Relaxed structures from a DFT study of Zn on Ag's site at the 1/2⟨110⟩ edge dislocation in Ag (Fm-3m)

They can include metastable forms and reference structures, such as a clean host or a free molecule. Learned potentials proposed many of the starting structures, and made any amorphous part.

The defect in the dipole's cell (Ag743Zn), relaxed in PBEsol with the first 500 atoms held:
744
Lattice="44.7243 0 0 0.0742 28.0606 2.4825 0 0 9.93" pbc="T T T"
Ag 2.851 1.278 0.74
Ag 17.828 1.309 0.727
Ag 5.831 1.37 0.713
Ag 8.823 1.406 0.7
Ag 11.834 1.407 0.698
Ag 14.84 1.382 0.706
Ag 26.768 0.944 0.816
Ag 29.738 0.881 0.825
Ag 32.713 0.858 0.827
Ag 35.686 0.871 0.828
Ag 38.652 0.923 0.821
Ag 41.619 1.02 0.801
Ag 23.794 1.052 0.793
Ag 44.594 1.149 0.772
Ag 20.813 1.187 0.76
Ag 2.205 8.219 0.763
Ag 18.615 8.267 0.823
Ag 4.942 8.344 0.886
Ag 15.89 8.344 0.969
Ag 7.666 8.354 1.034
Ag 10.408 8.318 1.119
Ag 13.159 8.323 1.093
Ag 7.291 3.689 1.427
Ag 10.323 3.689 1.405
Ag 13.361 3.683 1.412
Ag 16.388 3.652 1.448
Ag 22.384 3.413 1.539
Ag 1.283 3.509 1.516
Ag 19.396 3.549 1.497
Ag 4.277 3.631 1.471
Ag 36.99 10.206 1.524
Ag 39.812 10.262 1.542
Ag 28.304 3.215 1.581
Ag 31.247 3.175 1.585
Ag 34.188 3.17 1.587
Ag 37.128 3.201 1.586
Ag 25.353 3.294 1.567
Ag 40.073 3.27 1.574
Ag 43.03 3.377 1.551
Ag 42.62 10.367 1.566
Ag 0.684 10.513 1.605
Ag 39.712 17.345 1.584
Ag 3.462 10.659 1.667
Ag 6.243 10.733 1.748
Ag 17.342 10.686 1.708
Ag 42.49 17.479 1.653
Ag 0.55 17.631 1.697
Ag 3.353 17.748 1.724
Ag 6.171 17.817 1.743
Ag 14.646 17.824 1.748
Ag 9.02 10.729 1.817
Ag 11.79 10.718 1.832
Ag 14.562 10.723 1.789
Ag 8.997 17.844 1.758
Ag 11.822 17.844 1.761
Ag 8.808 5.973 2.09
Ag 11.844 5.965 2.076
Ag 14.892 5.957 2.115
Ag 17.975 5.896 2.209
Ag 5.738 5.956 2.161
Ag 41.464 5.625 2.344
Ag 23.972 5.651 2.331
Ag 44.409 5.737 2.311
Ag 21.005 5.773 2.288
Ag 2.676 5.865 2.253
Ag 29.819 5.511 2.363
Ag 32.726 5.492 2.366
Ag 35.631 5.503 2.367
Ag 38.542 5.545 2.361
Ag 26.904 5.562 2.354
Ag 38.371 12.588 2.378
Ag 41.173 12.672 2.41
Ag 43.964 12.809 2.443
Ag 7.437 27.154 2.445
Ag 10.408 27.176 2.444
Ag 13.383 27.163 2.445
Ag 2.026 12.96 2.481
Ag 4.818 13.067 2.527
Ag 40.976 19.775 2.482
Ag 40.269 26.726 2.541
Ag 43.249 26.849 2.509
Ag 1.503 26.981 2.479
Ag 19.326 27.015 2.471
Ag 4.472 27.089 2.455
Ag 16.354 27.112 2.452
Ag 7.614 13.105 2.576
Ag 10.404 13.104 2.605
Ag 13.193 13.098 2.594
Ag 15.985 13.076 2.55
Ag 43.745 19.926 2.555
Ag 1.839 20.052 2.575
Ag 4.688 20.14 2.578
Ag 7.549 20.188 2.581
Ag 10.413 20.203 2.584
Ag 13.275 20.193 2.583
Ag 34.289 26.625 2.573
Ag 37.287 26.649 2.564
Ag 1.36 1.215 3.238
Ag 4.34 1.331 3.207
Ag 19.32 1.252 3.226
Ag 7.325 1.394 3.187
Ag 10.328 1.41 3.181
Ag 13.339 1.399 3.183
Ag 16.335 1.353 3.197
Ag 34.17 7.833 3.171
Ag 37.033 7.854 3.174
Ag 39.893 7.911 3.177
Ag 42.737 8.008 3.181
Ag 0.821 8.142 3.21
Ag 39.749 14.986 3.238
Ag 28.253 0.907 3.305
Ag 31.225 0.865 3.309
Ag 34.2 0.86 3.31
Ag 37.169 0.891 3.308
Ag 25.282 0.993 3.289
Ag 40.134 0.966 3.295
Ag 22.304 1.118 3.26
Ag 43.105 1.082 3.269
Ag 19.987 8.192 3.252
Ag 3.578 8.291 3.299
Ag 42.539 15.107 3.282
Ag 0.601 15.26 3.319
Ag 17.251 8.322 3.375
Ag 6.304 8.363 3.445
Ag 3.395 15.386 3.351
Ag 6.198 15.457 3.383
Ag 9.004 15.478 3.409
Ag 11.808 15.476 3.415
Ag 14.612 15.46 3.395
Ag 0.195 22.325 3.434
Ag 3.134 22.431 3.405
Ag 6.052 22.502 3.391
Ag 8.961 22.537 3.387
Ag 11.866 22.54 3.388
Ag 14.774 22.515 3.392
Ag 14.527 8.338 3.522
Ag 41.941 22.197 3.485
Ag 9.034 8.334 3.572
Ag 11.785 8.315 3.603
Ag 38.895 22.092 3.571
Ag 5.781 3.67 3.93
Ag 8.806 3.692 3.894
Ag 11.843 3.686 3.887
Ag 14.876 3.675 3.91
Ag 23.871 3.349 4.037
Ag 41.549 3.32 4.047
Ag 44.516 3.442 4.017
Ag 20.892 3.481 4.002
Ag 2.778 3.575 3.977
Ag 17.894 3.609 3.955
Ag 38.402 10.228 4.015
Ag 41.218 10.309 4.035
Ag 26.83 3.249 4.058
Ag 29.776 3.19 4.066
Ag 32.718 3.168 4.068
Ag 35.658 3.181 4.069
Ag 38.599 3.23 4.064
Ag 44.016 10.436 4.065
Ag 2.073 10.59 4.115
Ag 41.101 17.405 4.104
Ag 4.852 10.708 4.189
Ag 15.952 10.715 4.233
Ag 43.88 17.557 4.16
Ag 1.949 17.695 4.195
Ag 4.76 17.789 4.216
Ag 7.584 17.835 4.234
Ag 10.41 17.846 4.244
Ag 13.234 17.837 4.239
Ag 43.327 24.556 4.23
Ag 1.575 24.684 4.197
Ag 4.529 24.784 4.176
Ag 7.472 24.844 4.168
Ag 16.298 24.805 4.175
Ag 10.412 24.866 4.168
Ag 13.353 24.854 4.169
Ag 7.633 10.738 4.27
Ag 10.406 10.721 4.314
Ag 13.175 10.72 4.3
Ag 37.328 24.352 4.319
Ag 40.337 24.427 4.273
Ag 16.433 5.937 4.64
Ag 7.278 5.972 4.6
Ag 10.327 5.968 4.559
Ag 13.363 5.963 4.571
Ag 19.499 5.839 4.736
Ag 4.199 5.92 4.693
Ag 28.363 5.532 4.842
Ag 31.273 5.498 4.847
Ag 34.178 5.494 4.849
Ag 37.086 5.52 4.848
Ag 25.441 5.602 4.827
Ag 40.001 5.581 4.837
Ag 22.495 5.708 4.795
Ag 42.932 5.678 4.812
Ag 1.173 5.801 4.769
Ag 39.773 12.623 4.877
Ag 42.57 12.736 4.909
Ag 0.633 12.886 4.944
Ag 39.609 19.711 4.902
Ag 2.988 27.04 4.948
Ag 5.954 27.127 4.931
Ag 14.869 27.143 4.93
Ag 17.839 27.069 4.942
Ag 8.922 27.17 4.926
Ag 11.896 27.174 4.927
Ag 3.421 13.022 4.986
Ag 6.216 13.094 5.035
Ag 42.354 19.851 5.01
Ag 38.779 26.68 5.037
Ag 41.759 26.784 5.008
Ag 44.739 26.916 4.976
Ag 20.815 26.952 4.968
Ag 9.01 13.107 5.078
Ag 11.798 13.101 5.087
Ag 14.588 13.092 5.058
Ag 0.425 19.994 5.052
Ag 3.261 20.101 5.06
Ag 6.118 20.168 5.062
Ag 8.981 20.199 5.065
Ag 11.844 20.201 5.067
Ag 14.705 20.178 5.064
Ag 35.791 26.632 5.053
Ag 44.594 1.149 5.736
Ag 20.813 1.187 5.725
Ag 2.851 1.278 5.705
Ag 17.828 1.309 5.692
Ag 5.831 1.37 5.678
Ag 8.823 1.406 5.665
Ag 11.834 1.407 5.663
Ag 14.84 1.382 5.671
Ag 35.602 7.84 5.655
Ag 38.464 7.878 5.658
Ag 41.318 7.954 5.66
Ag 44.147 8.07 5.673
Ag 2.206 8.219 5.728
Ag 41.145 15.039 5.744
Ag 26.768 0.944 5.781
Ag 29.738 0.881 5.79
Ag 32.713 0.858 5.792
Ag 35.686 0.87 5.793
Ag 38.651 0.923 5.786
Ag 41.619 1.02 5.766
Ag 23.794 1.052 5.758
Ag 18.615 8.267 5.788
Ag 43.932 15.184 5.784
Ag 1.997 15.329 5.818
Ag 4.796 15.429 5.849
Ag 4.942 8.344 5.851
Ag 15.89 8.344 5.934
Ag 7.601 15.472 5.88
Ag 10.407 15.479 5.898
Ag 13.21 15.471 5.89
Ag 43.437 22.262 5.939
Ag 1.668 22.382 5.9
Ag 4.594 22.471 5.879
Ag 7.507 22.523 5.871
Ag 10.414 22.542 5.87
Ag 13.32 22.531 5.872
Ag 16.231 22.489 5.879
Ag 7.666 8.354 5.999
Ag 40.428 22.137 6.005
Ag 10.408 8.318 6.084
Ag 13.159 8.323 6.058
Ag 4.277 3.631 6.436
Ag 7.291 3.689 6.392
Ag 10.324 3.689 6.37
Ag 13.361 3.683 6.378
Ag 16.388 3.652 6.413
Ag 28.304 3.215 6.546
Ag 25.353 3.294 6.532
Ag 40.073 3.27 6.54
Ag 22.384 3.413 6.504
Ag 43.03 3.377 6.516
Ag 1.283 3.509 6.481
Ag 19.396 3.549 6.462
Ag 36.99 10.206 6.489
Ag 39.812 10.262 6.507
Ag 42.62 10.367 6.531
Ag 39.712 17.345 6.549
Ag 31.247 3.175 6.55
Ag 34.188 3.17 6.552
Ag 37.128 3.201 6.55
Ag 0.684 10.512 6.57
Ag 3.462 10.659 6.632
Ag 42.49 17.479 6.618
Ag 8.942 24.859 6.65
Ag 6.243 10.733 6.713
Ag 17.343 10.687 6.673
Ag 0.55 17.631 6.662
Ag 3.353 17.748 6.689
Ag 6.171 17.817 6.708
Ag 8.997 17.844 6.723
Ag 11.822 17.844 6.725
Ag 14.646 17.824 6.713
Ag 41.834 24.489 6.733
Ag 0.092 24.622 6.695
Ag 3.054 24.738 6.667
Ag 6.001 24.819 6.653
Ag 14.825 24.834 6.654
Ag 17.773 24.765 6.664
Ag 11.883 24.864 6.651
Ag 9.02 10.73 6.781
Ag 11.79 10.718 6.797
Ag 14.563 10.723 6.754
Ag 38.835 24.379 6.779
Ag 11.843 5.965 7.041
Ag 5.738 5.956 7.126
Ag 8.807 5.973 7.055
Ag 14.893 5.957 7.08
Ag 2.676 5.865 7.218
Ag 17.974 5.896 7.174
Ag 29.819 5.511 7.328
Ag 32.726 5.492 7.331
Ag 35.631 5.503 7.332
Ag 38.542 5.546 7.326
Ag 26.904 5.562 7.319
Ag 41.464 5.625 7.309
Ag 23.972 5.651 7.296
Ag 44.409 5.737 7.276
Ag 21.005 5.773 7.252
Ag 38.371 12.589 7.343
Ag 41.173 12.673 7.375
Ag 43.964 12.809 7.408
Ag 2.026 12.96 7.446
Ag 40.976 19.775 7.447
Ag 1.503 26.981 7.444
Ag 19.326 27.015 7.436
Ag 4.472 27.089 7.42
Ag 16.354 27.112 7.416
Ag 7.437 27.154 7.41
Ag 10.408 27.176 7.409
Ag 13.383 27.163 7.411
Ag 4.818 13.067 7.492
Ag 7.614 13.105 7.541
Ag 15.985 13.076 7.515
Ag 43.745 19.926 7.52
Ag 1.839 20.052 7.54
Ag 4.688 20.14 7.543
Ag 7.549 20.188 7.546
Ag 10.413 20.203 7.549
Ag 13.275 20.193 7.548
Ag 34.289 26.625 7.538
Ag 37.287 26.649 7.529
Ag 40.269 26.726 7.506
Ag 43.249 26.849 7.474
Ag 10.404 13.104 7.57
Ag 13.192 13.098 7.559
Ag 10.327 1.41 8.146
Ag 13.339 1.398 8.148
Ag 34.17 7.833 8.136
Ag 37.033 7.854 8.139
Ag 39.893 7.911 8.141
Ag 42.737 8.008 8.146
Ag 22.304 1.118 8.225
Ag 43.105 1.082 8.234
Ag 1.36 1.215 8.203
Ag 4.34 1.331 8.172
Ag 19.32 1.252 8.191
Ag 7.325 1.394 8.152
Ag 16.335 1.353 8.162
Ag 0.821 8.142 8.175
Ag 19.987 8.192 8.217
Ag 39.749 14.986 8.203
Ag 42.539 15.107 8.247
Ag 28.253 0.907 8.27
Ag 31.225 0.865 8.274
Ag 34.2 0.86 8.275
Ag 37.169 0.891 8.273
Ag 25.282 0.993 8.254
Ag 40.134 0.966 8.26
Ag 3.578 8.291 8.264
Ag 17.251 8.322 8.34
Ag 0.601 15.26 8.284
Ag 3.395 15.386 8.316
Ag 6.198 15.457 8.348
Ag 6.304 8.363 8.41
Ag 9.004 15.478 8.374
Ag 11.808 15.476 8.38
Ag 14.612 15.46 8.36
Ag 41.941 22.198 8.45
Ag 0.196 22.325 8.399
Ag 3.134 22.43 8.37
Ag 6.052 22.502 8.356
Ag 8.961 22.537 8.352
Ag 11.866 22.54 8.353
Ag 14.774 22.515 8.357
Ag 9.034 8.333 8.537
Ag 14.527 8.338 8.487
Ag 38.895 22.092 8.536
Ag 11.785 8.315 8.568
Ag 2.778 3.575 8.942
Ag 17.894 3.609 8.92
Ag 5.782 3.67 8.895
Ag 8.805 3.692 8.86
Ag 11.843 3.686 8.852
Ag 14.877 3.675 8.874
Ag 26.83 3.249 9.023
Ag 29.776 3.19 9.031
Ag 32.718 3.168 9.033
Ag 35.658 3.181 9.034
Ag 38.599 3.23 9.029
Ag 23.871 3.349 9.002
Ag 41.55 3.319 9.012
Ag 44.516 3.442 8.982
Ag 20.893 3.481 8.967
Ag 38.402 10.228 8.98
Ag 41.218 10.309 9
Ag 44.016 10.436 9.03
Ag 2.073 10.59 9.08
Ag 41.101 17.405 9.068
Ag 43.88 17.557 9.124
Ag 4.529 24.783 9.141
Ag 7.472 24.844 9.133
Ag 16.298 24.805 9.14
Ag 10.413 24.866 9.133
Ag 13.353 24.854 9.134
Ag 4.852 10.708 9.154
Ag 7.633 10.737 9.235
Ag 15.952 10.715 9.198
Ag 1.949 17.695 9.159
Ag 4.761 17.789 9.18
Ag 7.584 17.835 9.198
Ag 10.41 17.847 9.208
Ag 13.234 17.837 9.203
Ag 40.337 24.427 9.238
Ag 43.327 24.556 9.195
Ag 1.575 24.684 9.162
Ag 10.405 10.721 9.279
Ag 13.175 10.721 9.265
Ag 37.328 24.352 9.284
Ag 10.328 5.968 9.524
Ag 13.363 5.963 9.535
Ag 16.434 5.937 9.606
Ag 7.278 5.973 9.566
Ag 1.173 5.801 9.734
Ag 19.5 5.839 9.701
Ag 4.199 5.92 9.658
Ag 28.363 5.532 9.807
Ag 31.273 5.498 9.812
Ag 34.178 5.494 9.814
Ag 37.086 5.52 9.813
Ag 25.441 5.602 9.792
Ag 40.001 5.581 9.802
Ag 22.495 5.708 9.76
Ag 42.932 5.678 9.777
Ag 39.773 12.623 9.842
Ag 42.57 12.736 9.874
Ag 0.633 12.886 9.909
Ag 39.609 19.711 9.866
Ag 44.739 26.916 9.94
Ag 2.988 27.04 9.912
Ag 20.815 26.952 9.932
Ag 5.954 27.127 9.895
Ag 14.869 27.143 9.894
Ag 17.839 27.069 9.906
Ag 8.921 27.17 9.89
Ag 11.896 27.174 9.892
Ag 3.421 13.022 9.951
Ag 6.216 13.094 10
Ag 9.01 13.106 10.043
Ag 14.588 13.092 10.023
Ag 42.354 19.851 9.974
Ag 0.425 19.994 10.016
Ag 3.261 20.101 10.024
Ag 6.118 20.168 10.026
Ag 8.981 20.199 10.029
Ag 11.844 20.201 10.031
Ag 14.705 20.178 10.028
Ag 35.791 26.632 10.017
Ag 38.779 26.68 10.001
Ag 41.759 26.784 9.972
Ag 11.798 13.101 10.052
Ag 35.602 7.84 10.62
Ag 38.464 7.878 10.623
Ag 41.318 7.954 10.625
Ag 44.147 8.07 10.638
Ag 41.145 15.039 10.708
Ag 43.932 15.184 10.748
Ag 1.997 15.329 10.782
Ag 4.796 15.429 10.813
Ag 7.601 15.472 10.844
Ag 4.595 22.471 10.843
Ag 7.507 22.523 10.835
Ag 10.414 22.542 10.834
Ag 13.32 22.531 10.836
Ag 16.231 22.489 10.843
Ag 10.406 15.479 10.862
Ag 13.21 15.471 10.854
Ag 43.437 22.262 10.903
Ag 1.668 22.382 10.864
Ag 40.428 22.137 10.969
Ag 3.054 24.739 11.631
Ag 6.002 24.819 11.617
Ag 14.825 24.834 11.618
Ag 17.773 24.765 11.628
Ag 8.943 24.859 11.614
Ag 11.883 24.864 11.615
Ag 38.835 24.379 11.743
Ag 41.834 24.489 11.697
Ag 0.092 24.622 11.659
Ag 21.371 8.113 0.734
Ag 28.516 10.225 1.526
Ag 31.339 10.194 1.512
Ag 34.164 10.188 1.511
Ag 25.703 10.292 1.551
Ag 22.903 10.406 1.585
Ag 20.121 10.562 1.635
Ag 25.84 17.37 1.575
Ag 23.064 17.513 1.652
Ag 20.275 17.664 1.697
Ag 17.468 17.768 1.726
Ag 32.771 19.719 2.146
Ag 30.022 19.7 2.202
Ag 35.518 19.69 2.204
Ag 32.76 12.557 2.337
Ag 35.565 12.558 2.349
Ag 27.298 19.7 2.349
Ag 38.246 19.675 2.344
Ag 27.154 12.616 2.382
Ag 29.957 12.569 2.352
Ag 24.356 12.705 2.423
Ag 21.568 12.854 2.459
Ag 18.78 12.996 2.5
Ag 24.573 19.8 2.483
Ag 25.291 26.752 2.535
Ag 22.308 26.882 2.501
Ag 21.804 19.959 2.551
Ag 18.985 20.079 2.572
Ag 16.135 20.155 2.579
Ag 31.275 26.629 2.571
Ag 28.276 26.664 2.562
Ag 31.307 7.837 3.17
Ag 25.596 7.935 3.178
Ag 28.447 7.869 3.172
Ag 22.768 8.043 3.196
Ag 31.373 14.935 3.153
Ag 34.16 14.929 3.15
Ag 36.953 14.932 3.187
Ag 25.788 15.015 3.239
Ag 28.581 14.954 3.182
Ag 23 15.146 3.292
Ag 20.212 15.298 3.325
Ag 17.416 15.407 3.361
Ag 20.632 22.357 3.43
Ag 17.693 22.454 3.403
Ag 23.613 22.228 3.478
Ag 26.658 22.116 3.571
Ag 29.733 22.069 3.654
Ag 32.777 22.068 3.678
Ag 35.818 22.06 3.653
Ag 29.994 17.312 3.939
Ag 32.766 17.316 3.917
Ag 35.539 17.3 3.948
Ag 29.927 10.204 4.001
Ag 32.751 10.189 3.993
Ag 35.577 10.194 3.999
Ag 27.108 10.251 4.021
Ag 27.222 17.331 4.025
Ag 38.32 17.309 4.024
Ag 24.301 10.341 4.05
Ag 21.512 10.484 4.091
Ag 24.45 17.436 4.113
Ag 18.733 10.634 4.152
Ag 21.67 17.593 4.161
Ag 18.872 17.723 4.196
Ag 16.058 17.801 4.22
Ag 22.228 24.589 4.222
Ag 19.253 24.715 4.191
Ag 31.259 24.348 4.346
Ag 34.299 24.343 4.347
Ag 28.23 24.367 4.319
Ag 25.219 24.456 4.268
Ag 31.395 19.716 4.642
Ag 34.148 19.71 4.645
Ag 28.556 12.586 4.847
Ag 31.358 12.562 4.824
Ag 34.162 12.556 4.822
Ag 36.968 12.568 4.845
Ag 28.66 19.685 4.754
Ag 36.885 19.672 4.751
Ag 25.754 12.652 4.885
Ag 22.963 12.778 4.924
Ag 25.94 19.735 4.909
Ag 20.175 12.931 4.961
Ag 17.384 13.046 5.007
Ag 23.194 19.884 5.007
Ag 20.399 20.025 5.049
Ag 26.783 26.702 5.034
Ag 23.799 26.816 5.001
Ag 17.562 20.122 5.059
Ag 29.773 26.642 5.051
Ag 32.782 26.624 5.055
Ag 29.975 14.942 5.648
Ag 32.766 14.933 5.629
Ag 35.555 14.928 5.648
Ag 29.876 7.85 5.654
Ag 32.738 7.833 5.653
Ag 27.019 7.897 5.658
Ag 24.178 7.984 5.668
Ag 21.371 8.114 5.699
Ag 27.186 14.97 5.693
Ag 38.351 14.95 5.695
Ag 24.398 15.076 5.752
Ag 21.608 15.225 5.791
Ag 18.817 15.36 5.826
Ag 16.015 15.44 5.861
Ag 22.114 22.296 5.933
Ag 19.158 22.41 5.897
Ag 25.122 22.169 6.001
Ag 28.199 22.077 6.104
Ag 37.354 22.066 6.1
Ag 31.261 22.071 6.155
Ag 34.294 22.063 6.155
Ag 31.378 17.316 6.408
Ag 34.151 17.31 6.409
Ag 28.516 10.227 6.493
Ag 31.338 10.196 6.478
Ag 34.164 10.189 6.477
Ag 25.703 10.294 6.518
Ag 28.606 17.312 6.476
Ag 36.928 17.296 6.466
Ag 22.905 10.41 6.551
Ag 20.122 10.563 6.601
Ag 25.85 17.371 6.579
Ag 23.065 17.516 6.623
Ag 20.276 17.665 6.663
Ag 17.468 17.769 6.692
Ag 23.72 24.521 6.728
Ag 20.737 24.656 6.688
Ag 32.78 24.346 6.833
Ag 35.816 24.341 6.818
Ag 26.723 24.399 6.777
Ag 29.742 24.35 6.818
Ag 32.771 19.719 7.112
Ag 30.026 19.707 7.165
Ag 35.519 19.691 7.17
Ag 29.954 12.577 7.317
Ag 32.758 12.559 7.302
Ag 35.564 12.559 7.314
Ag 27.3 19.678 7.321
Ag 38.246 19.675 7.31
Ag 27.154 12.621 7.352
Ag 24.36 12.716 7.389
Ag 21.57 12.856 7.424
Ag 24.57 19.814 7.445
Ag 18.781 12.997 7.465
Ag 21.803 19.96 7.517
Ag 18.984 20.079 7.538
Ag 16.135 20.155 7.544
Ag 31.275 26.629 7.537
Ag 28.276 26.665 7.527
Ag 25.291 26.753 7.501
Ag 22.307 26.884 7.467
Ag 31.307 7.838 8.135
Ag 25.596 7.935 8.144
Ag 28.447 7.869 8.138
Ag 31.366 14.94 8.116
Ag 34.157 14.93 8.116
Ag 22.769 8.044 8.161
Ag 36.951 14.933 8.152
Ag 25.8 15.039 8.215
Ag 28.571 14.973 8.16
Ag 23.006 15.149 8.254
Ag 20.216 15.299 8.291
Ag 17.417 15.407 8.325
Ag 23.608 22.232 8.447
Ag 20.631 22.357 8.395
Ag 17.692 22.454 8.368
Ag 26.655 22.105 8.533
Ag 29.732 22.066 8.621
Ag 32.776 22.066 8.644
Ag 35.818 22.06 8.618
Ag 29.959 17.312 8.912
Ag 32.755 17.316 8.882
Ag 35.535 17.3 8.913
Ag 29.926 10.207 8.966
Ag 32.752 10.189 8.957
Ag 35.578 10.194 8.964
Ag 24.302 10.345 9.015
Ag 27.108 10.252 8.987
Zn 27.226 17.329 8.99
Ag 38.319 17.309 8.989
Ag 21.511 10.483 9.055
Ag 18.733 10.635 9.116
Ag 24.489 17.432 9.067
Ag 21.683 17.592 9.125
Ag 18.877 17.723 9.16
Ag 16.059 17.801 9.185
Ag 25.221 24.452 9.233
Ag 22.225 24.59 9.189
Ag 19.252 24.715 9.157
Ag 31.258 24.346 9.311
Ag 34.298 24.342 9.312
Ag 28.228 24.366 9.281
Ag 31.39 19.713 9.609
Ag 34.145 19.708 9.609
Ag 28.653 19.668 9.713
Ag 36.883 19.672 9.716
Ag 28.554 12.592 9.813
Ag 31.359 12.561 9.788
Ag 34.162 12.556 9.787
Ag 36.968 12.568 9.81
Ag 25.756 12.66 9.849
Ag 22.961 12.775 9.887
Ag 20.174 12.93 9.926
Ag 25.948 19.71 9.861
Ag 17.383 13.046 9.972
Ag 23.202 19.881 9.973
Ag 20.403 20.024 10.012
Ag 17.564 20.122 10.024
Ag 29.773 26.641 10.016
Ag 32.782 26.624 10.02
Ag 26.783 26.701 9.998
Ag 23.8 26.815 9.966
Ag 29.876 7.849 10.618
Ag 32.738 7.832 10.617
Ag 27.019 7.896 10.623
Ag 24.178 7.983 10.632
Ag 29.981 14.935 10.616
Ag 32.766 14.932 10.593
Ag 35.556 14.927 10.612
Ag 27.184 14.991 10.652
Ag 38.351 14.95 10.66
Ag 24.388 15.068 10.718
Ag 21.606 15.224 10.756
Ag 16.014 15.44 10.826
Ag 18.815 15.36 10.79
Ag 22.115 22.293 10.899
Ag 19.159 22.41 10.862
Ag 25.13 22.154 10.964
Ag 28.2 22.076 11.06
Ag 31.26 22.068 11.121
Ag 34.295 22.063 11.119
Ag 37.353 22.066 11.065
Ag 28.595 17.318 11.398
Ag 31.377 17.316 11.368
Ag 34.15 17.309 11.372
Ag 36.928 17.296 11.429
Ag 26.723 24.397 11.74
Ag 23.724 24.516 11.69
Ag 20.738 24.655 11.653
Ag 29.741 24.35 11.782
Ag 32.78 24.346 11.797
Ag 35.816 24.341 11.783
